DFT results

According to r2SCAN meta-GGA, AlFeMn (11-24) [P63/mmc, no. 194] (remark: perhaps lowered by a distortion) has a surface energy of 1.9 J/m².
At the r2SCAN meta-GGA level, Ga2S4Zn (011) [Imma, no. 74] (remark: may be polar) shows a surface energy of 0.8 J/m².
According to r2SCAN meta-GGA, Fe2Ge2Y (001) [I4/mmm, no. 139] has a surface energy of 1.6 J/m².
According to r2SCAN meta-GGA, F12InMo3 (0001) [R-3, no. 148] has a surface energy of 0.6 J/m².
According to r2SCAN meta-GGA, HfNTi4 (100) [C2/c, no. 15] has a surface energy of 2.2 J/m².
According to r²SCAN+rVV10, Ca7N4Pm5Sn2Tl2 (001) [P2/m, no. 10] has a surface energy of 1.1 J/m².
According to r²SCAN+rVV10, Cd3In4Se9 (42-3) [C2, no. 5] has a surface energy of 0.6 J/m².
At the r2SCAN meta-GGA level, O2Si (411) [I-43m, no. 217] shows a surface energy of 1.4 J/m². As measured, O2Si (phase not stated) has a mean surface energy of 0.287 J/m² (surface free energy in vacuo).
At the r2SCAN meta-GGA level, MnPdZn (100) [P4/mmm, no. 123] shows a surface energy of 1.3 J/m².
At the r2SCAN meta-GGA level, PV2 (101) [Pnma, no. 62] shows a surface energy of 2.2 J/m².
According to r2SCAN meta-GGA, the (110) surface of Mn3CoGe [P213] has a surface energy of 1.7 J/m².
At the r²SCAN+rVV10 level, the (01-13) surface of SnTeS4 [P-3m1] shows a surface energy of 0.4 J/m².
According to r2SCAN meta-GGA, the (100) surface of GeTcO4 [P2/c] has a surface energy of 1.4 J/m².
According to r²SCAN+rVV10, monoclinic Bi2Rh (010) has a surface energy of 1.0 J/m².
According to r2SCAN meta-GGA, B3BaC2N (001) [C2, no. 5] has a surface energy of 0.9 J/m².
At the r2SCAN meta-GGA level, Al2O4V (001) [Imma, no. 74] shows a surface energy of 1.7 J/m².
According to r2SCAN meta-GGA, CuPtTa (011) [Pnma, no. 62] has a surface energy of 2.3 J/m².
At the r2SCAN meta-GGA level, orthorhombic AgInS2 (010) shows a surface energy of 0.4 J/m².
According to r2SCAN meta-GGA, AsO5V (010) [P1, no. 1] (remark: may be polar) has a surface energy of 0.1 J/m².
According to r2SCAN meta-GGA, GaMnRh (01-12) [P3m1, no. 156] has a surface energy of 1.6 J/m².
According to r2SCAN meta-GGA, Ir2O6W (10-11) [P321, no. 150] (remark: may be polar) has a surface energy of 1.7 J/m².
At the r2SCAN meta-GGA level, Al22As13NaTe14 (311) [F-43m, no. 216] (remark: perhaps lowered by a distortion) shows a surface energy of 0.8 J/m².
According to r²SCAN+D4, I2MoO2 (310) [C2/c, no. 15] has a surface energy of 0.2 J/m².
According to r²SCAN+rVV10, the (211) surface of GaSe [I-4] has a surface energy of 0.5 J/m².